PBE+D3 run on mercury bismuth oxide (HgBiO2) (P63/mmc) finished: calculated energy gap = 0.00 eV
PBE+D3(BJ) run on hafnium tin sulfide (HfSnS4) (P-3m1), ε_[11-20] = -0.5%, uniaxial finished: average strain perpendicular to the loading direction = 0.105 %
PBEsol run on Ag3In3Bi2 intermetallic (Pm), biaxially strained by +2% in the (001) plane, cell otherwise fixed finished: density of states within about 0.2 eV of the Fermi energy = 0.403 states/eV per atom, strain energy = 6.684 meV/atom, average of the two in-plane principal stresses (tension taken as positive) = 2.113 GPa
PBEsol run on barium sodium sulfide (BaNa2S2) (P-3m1) finished: average electron effective mass = 0.28 m_0
Stillinger-Weber (force field) run on cadmium mercury selenide (CdHgSe2) (P-4m2) finished: C44 = 28.74 GPa, Poisson's ratio (Voigt–Reuss–Hill average) = 0.298, v_L (polycrystal) = 3.491 km/s, transverse sound velocity v_t of the polycrystalline aggregate = 1.874 km/s, Debye temperature Θ_D from the average sound velocity = 205.3 K
PBEsol run on CsCl-type CdAu finished: incompressibility = 117 GPa
PBE run on TiZrC2 (P4/mmm), on the lattice of TiTaC2 finished: density of states within about 0.2 eV of the Fermi energy = 0.152 states/eV per atom, average electron speed at the Fermi level = 4.932 10⁵ m/s, G_H = 203.2 GPa, VRH-averaged elastic modulus E = 503.4 GPa, C11 = 576.6 GPa, C12 = 237.7 GPa
PBEsol run on aluminum indium gallium oxide (Al2InGaO6) (R3), at 4 GPa finished: lattice constant a = 5.008 Å, lattice constant c = 13.32 Å, ρ = 5.759 g cm⁻³, mean nearest-neighbour distance = 1.912 Å, minimum first-shell coordination distance d_min of Al = 1.879 Å, distance from aluminum to the furthest atom in its first coordination sphere = 1.991 Å
SevenNet-l3i5 (machine-learned potential) run on magnesium cadmium zinc oxide (MgCdZn2O4) (P3m1), +2.25% (11-20) biaxial strain finished: V/N = 13.7 Å3/atom
GFN1-xTB (tight binding) run on Nb2Se3 (P21/m) finished: density of states within about 0.2 eV of the Fermi energy = 0.940 states/eV per atom
PBEsol run on Cd2SSe (P-4m2) finished: frequency of the lowest Γ-point optical mode (negative values denote imaginary frequencies) = 48.24 1/cm
MACE-MPA-0 (machine-learned potential) run on BaSrTi2O6 (Pm), +2.4% biaxial strain in the (100) plane finished: V/N = 13.1 Å3/atom
PBE run on Ni2PI (Cm), +3.6% biaxial strain in the (001) plane finished: V/N = 19.0 Å3/atom
SevenNet-0 (machine-learned potential) run on Ge8S3Se3Te2 (Pm) (remark: doubtful: it includes the strain energy of another functional's geometry) finished: enthalpy of formation = -0.20 eV per atom
PBEsol run on PtHg2 intermetallic (P4/mmm), ε_[110] = -1.5%, uniaxial (remark: doubtful) finished: average electron speed at the Fermi level = 9.188 10⁵ m/s
LDA run on scandium zinc indium oxide (ScZnInO4) (R3m), applied [0001]–[11-20] shear of +4.5% finished: calculated energy gap = 1.80 eV
PBEsol run on Zr3MoN4 (Cmmm) finished: density of states within about 0.2 eV of the Fermi energy = 0.317 states/eV per atom
LDA run on Cd5SSe2Te2 (Imm2) finished: calculated energy gap = 0.35 eV
r2SCAN run on potassium bismuth oxide (KBiO2) (R-3m) (remark: without LO-TO splitting) finished: highest-frequency Γ mode without LO–TO splitting = 404 1/cm
rSCAN run on HfZrMo4N6 (R3) finished: density of states within about 0.4 eV of the Fermi energy = 0.409 states/eV per atom
LDA run on Co5SbO12 (C2/m) finished: net spin moment = 0.17 Bohr magnetons per atom
PBEsol run on lead iron bismuth oxide (Pb2FeBiO6) (Fm-3m), at 4 GPa finished: calculated energy gap = 0.00 eV
PET-OMAD-S (machine-learned potential) run on zinc-blende CuBr, biaxially strained by +3% in the (001) plane, cell otherwise fixed finished: strain energy = 12.69 meV/atom, average of the two in-plane principal stresses (tension taken as positive) = 2.897 GPa
BLYP+D3 run on Ga6P3As2Sb (Cm), +2% (010) biaxial strain finished: calculated energy gap = 0.00 eV